Calculations on a Ga atom (neighbours O at 1.95, 1.96, 1.99 and 2.02 Å; nearest metal Ga at 2.99 Å; 1.83 Å from the defect) with the most spin in its sphere at an O vacancy holding one H (charge 0; as H on metal; the missing O was bonded to 3 Ga; nearest metals Ga at 1.8 Å, Ga at 2.1 Å, Ga at 2.1 Å, In at 3.2 Å and Ga at 3.4 Å) in indium gallium oxide (amorphous, 1 In per 5 Ga) with LAK on r2SCAN geometries (remark: not checked against measurements; a learned potential made the glass; it may ionize in a larger cell; the isotropic part lacks core polarization; this form is never the stable one in HSE06) yield an isotropic ⁶⁹Ga hyperfine coupling of 1907 MHz, a principal ⁶⁹Ga hyperfine value (smallest in size) of 1854 MHz, a principal ⁶⁹Ga hyperfine value (middle in size) of 1856 MHz and a principal ⁶⁹Ga hyperfine value (largest in size) of 2011 MHz.
With HSE06 on r2SCAN geometries, we obtain for a Ga atom (neighbours O at 1.81, 1.84 and 1.86 Å; nearest metal Ga at 2.73 Å; 1.86 Å from the defect) with the most spin in its sphere at an O vacancy with one H 2.2 Å away (charge 0; as H on metal; the missing O was bonded to 2 Ga and 1 Zn; the metals nearest to the vacant site are Ga at 1.8 Å, Ga at 2.0 Å, Zn at 2.4 Å, Ga at 3.1 Å and Ga at 3.1 Å) in gallium zinc oxide (amorphous, 5 Ga per 1 Zn) (remark: not checked against measurements; a learned potential made the glass; this method's Ga and In couplings were 30 to 70% too small in two measured radicals; the isotropic part lacks core polarization; this form is never the stable one in HSE06) an isotropic ⁶⁹Ga hyperfine coupling of 972 MHz, a principal ⁶⁹Ga hyperfine value (smallest in size) of 905 MHz, a principal ⁶⁹Ga hyperfine value (middle in size) of 909 MHz and a principal ⁶⁹Ga hyperfine value (largest in size) of 1101 MHz.
Calculations on a Ga atom (neighbours O at 1.89, 1.92, 2.09 and 2.09 Å; nearest metal Ga at 3.05 Å; 1.76 Å from the defect) with the most spin in its sphere at an O vacancy with one H 2.5 Å away (charge 0; as H on metal; the missing O was bonded to 3 Ga; the metals nearest to the vacant site are Ga at 1.8 Å, Ga at 1.8 Å, Ga at 2.5 Å, Ga at 3.1 Å and Ga at 3.4 Å) in amorphous Ga2O3 with HSE06 on r2SCAN geometries (remark: not checked against measurements; a learned potential made the glass; this method's Ga and In couplings were 30 to 70% too small in two measured radicals; the isotropic part lacks core polarization; this form is never the stable one in HSE06) yield an isotropic ⁶⁹Ga hyperfine coupling of 2735 MHz, a principal ⁶⁹Ga hyperfine value (smallest in size) of 2673 MHz, a principal ⁶⁹Ga hyperfine value (middle in size) of 2675 MHz and a principal ⁶⁹Ga hyperfine value (largest in size) of 2857 MHz.
With HSE06 on r2SCAN geometries, we obtain for a Ga atom (neighbours O at 1.84, 1.85, 1.86 and 1.91 Å; nearest metal In at 2.92 Å; 3.78 Å from the defect) at an O vacancy holding one H (charge 0; as H on metal; the missing O was bonded to 1 In and 2 Ga; nearest metals Ga at 2.0 Å, Ga at 2.3 Å, In at 2.4 Å, In at 2.7 Å and In at 3.5 Å) in amorphous In-Ga oxide (In:Ga = 1:1) (remark: not checked against measurements; a learned potential made the glass; this method's Ga and In couplings were 30 to 70% too small in two measured radicals; the isotropic part lacks core polarization; this form is never the stable one in HSE06) an isotropic ⁶⁹Ga hyperfine coupling of 72.4 MHz, a principal ⁶⁹Ga hyperfine value (smallest in size) of 67.7 MHz, a principal ⁶⁹Ga hyperfine value (middle in size) of 68.0 MHz and a principal ⁶⁹Ga hyperfine value (largest in size) of 81.4 MHz.
With DFT (r2SCAN), we obtain for a Ga atom (neighbours O at 1.80, 1.83 and 1.89 Å; H at 1.58 Å; nearest metal Zn at 2.82 Å; 1.58 Å from the defect) at an O vacancy holding one H (charge 0; as H on metal; the missing O was bonded to 2 Ga and 1 Zn; nearest metals Ga at 1.8 Å, Ga at 1.8 Å, Zn at 1.9 Å, Zn at 3.3 Å and Zn at 3.4 Å) in gallium zinc oxide (amorphous, 1 Ga per 5 Zn) (remark: not checked against measurements; a learned potential made the glass; it may ionize in a larger cell; this method's Ga and In couplings were 30 to 70% too small in two measured radicals; the isotropic part lacks core polarization; this form is never the stable one in HSE06) an isotropic ⁶⁹Ga hyperfine coupling of 24.3 MHz, a principal ⁶⁹Ga hyperfine value (smallest in size) of 15.5 MHz, a principal ⁶⁹Ga hyperfine value (middle in size) of 18.5 MHz and a principal ⁶⁹Ga hyperfine value (largest in size) of 39.0 MHz.